Simulation summary

DFT-r2SCAN predicts that Y6Ga2Al in P-62m has a mean density of states in a window of roughly ±0.2 eV centred on EF of 1.266 states/eV per atom.
DFT-HSE06 gives the (001) La2HfZrPt2 surface in Ibam (t_film = 7.0 Å) a mean density of states in a window of roughly ±0.2 eV centred on EF of 0.884 states/eV per atom.
DFT-r2SCAN gives the (110) Zr2Ta2Rh surface in I4/mmm (t_film = 7.0 Å) a mean density of states in a window of roughly ±0.2 eV centred on EF of 1.040 states/eV per atom.
rMS-RPBEl gives Hf2TiTe6 in R-3 a mean density of states in a window of roughly ±0.2 eV centred on EF of 0.362 states/eV per atom.
DFT-PBEsol predicts that the (0001) rhombohedral dysprosium oxide fluoride surface (t_film = 12.6 Å) has a mean density of states in a window of roughly ±0.2 eV centred on EF of 2.530 states/eV per atom, a spin polarization near EF of -100 % and a maximum site-projected spin moment of 4.839 μ_B.
SG4 gives the (110) Mg3Y4Ru2 surface in P2/m (t_film = 3.4 Å) a mean density of states in a window of roughly ±0.2 eV centred on EF of 0.878 states/eV per atom.
DFT-HSE06 predicts that a film, in (0001) orientation, of vanadium metal (V) (around 11 angstroms thick, outermost vanadium swapped out for niobium) has a mean density of states in a window of roughly ±0.2 eV centred on EF of 1.109 states/eV per atom.
DFT-PBEsol predicts that Zr3ZnIn2 in P4/mmm has a mean density of states in a window of roughly ±0.2 eV centred on EF of 0.721 states/eV per atom, a G_VRH of 51.18 GPa, a Hill-averaged Young's modulus of 132.4 GPa, a c11 of 159.4 GPa, a c12 of 73.88 GPa and a c13 of 85.71 GPa.
r²SCAN+rVV10 gives the (110) MgNi2Sb surface in Fm-3m (t_film = 6.5 Å) a mean density of states in a window of roughly ±0.2 eV centred on EF of 0.701 states/eV per atom.
DFT-PBEsol gives the (010) surface of MoNiB2 in P21/m (9.1 Å film) a mean density of states in a window of roughly ±0.2 eV centred on EF of 0.391 states/eV per atom.
HSE12s gives the (11-20) LaHfAu2Ga2 surface in P-6m2 (t_film = 4.4 Å) a mean density of states in a window of roughly ±0.2 eV centred on EF of 1.007 states/eV per atom.
DFT-PBEsol predicts that LaPt4CuGa2 in R-3m has a mean density of states in a window of roughly ±0.2 eV centred on EF of 0.415 states/eV per atom.
DFT-HSE06 gives the (110) Y5RhPd4 surface in P4/mmm (t_film = 7.3 Å) a mean density of states in a window of roughly ±0.2 eV centred on EF of 0.496 states/eV per atom.
DFT-PBEsol predicts that the (100) Ag2Al surface in C2/c (t_film = 14.2 Å) has a mean density of states in a window of roughly ±0.2 eV centred on EF of 0.304 states/eV per atom.
DFT-r2SCAN predicts that the (110) Cr4N surface in Fdd2 (t_film = 9.4 Å) has a mean density of states in a window of roughly ±0.2 eV centred on EF of 0.856 states/eV per atom.
DFT-HSE06 gives the (100) SrIr2SnSb surface in P4/nmm (t_film = 8.8 Å) a mean density of states in a window of roughly ±0.2 eV centred on EF of 0.390 states/eV per atom.
DFT-PBEsol predicts that the (100) CaAg3In surface in I4mm (t_film = 8.2 Å) (remark: doubtful) has a mean density of states in a window of roughly ±0.2 eV centred on EF of 0.521 states/eV per atom.
DFT-r2SCAN gives the (110) Ru3GeSi2 surface in P4/mmm (t_film = 4.2 Å) a mean density of states in a window of roughly ±0.2 eV centred on EF of 0.711 states/eV per atom.
DFT-HSE06 predicts that MgSc3Ir2 in P4/mmm has a mean density of states in a window of roughly ±0.2 eV centred on EF of 0.293 states/eV per atom.
DFT-PBEsol gives the (010) surface of La3Ru2Cu4 in C2/m (8.4 Å film) a mean density of states in a window of roughly ±0.2 eV centred on EF of 0.428 states/eV per atom.
DFT-PBEsol gives Rh4Pt5 in I4/mmm a mean density of states in a window of roughly ±0.2 eV centred on EF of 1.786 states/eV per atom, a G_VRH of 120.7 GPa, a Hill-averaged Young's modulus of 318.2 GPa, a c11 of 462.4 GPa, a c12 of 185.3 GPa and a c13 of 229.6 GPa.
DFT-r2SCAN gives the (0001) Mg2Sc3Pd4 surface in P-3m1 (t_film = 8.7 Å) a mean density of states in a window of roughly ±0.2 eV centred on EF of 0.663 states/eV per atom.
DFT-r2SCAN predicts that the (10-11) Mg8LaSb6 surface in R-3 (t_film = 13.3 Å) has a mean density of states in a window of roughly ±0.2 eV centred on EF of 0.343 states/eV per atom.
DFT-r2SCAN gives the (101) surface of CrIr in P4/mmm (10.7 Å film) a mean density of states in a window of roughly ±0.2 eV centred on EF of 1.038 states/eV per atom, a spin polarization near EF of 36.01 % and a maximum site-projected spin moment of 3.388 μ_B.
DFT (LDA) gives RhSn4 in Ccce a mean density of states in a window of roughly ±0.2 eV centred on EF of 0.356 states/eV per atom.
optPBE-vdW predicts that a (101) film of NiCuIn4 (about 7 Å thick ({111} on the underlying cubic axes), with Au for the outermost In) has a mean density of states in a window of roughly ±0.2 eV centred on EF of 0.434 states/eV per atom.
DFT-r2SCAN gives the (10-10) La3In2Ge surface in P-3m1 (t_film = 9.3 Å) a mean density of states in a window of roughly ±0.2 eV centred on EF of 0.942 states/eV per atom.
HSE03 predicts that the (11-20) surface of PdNiIn2Bi in P3m1 (8.9 Å film) has a mean density of states in a window of roughly ±0.2 eV centred on EF of 0.354 states/eV per atom.
DFT-r2SCAN gives the (10-10) SrAgIn surface in P-62m (t_film = 20.2 Å) a mean density of states in a window of roughly ±0.2 eV centred on EF of 0.557 states/eV per atom.
DFT-r2SCAN predicts that the (10-10) SrMgAg2In2 surface in P-3m1 (t_film = 12.3 Å) has a mean density of states in a window of roughly ±0.2 eV centred on EF of 0.510 states/eV per atom.
r²SCAN+SOC predicts that the (010) Pt6Cu5Al surface in Cmmm (t_film = 17.6 Å) has a mean density of states in a window of roughly ±0.2 eV centred on EF of 0.519 states/eV per atom.
DFT-r2SCAN gives the (001) θ-CuGa2 surface in P4/mmm (t_film = 5.8 Å) a mean density of states in a window of roughly ±0.2 eV centred on EF of 0.473 states/eV per atom.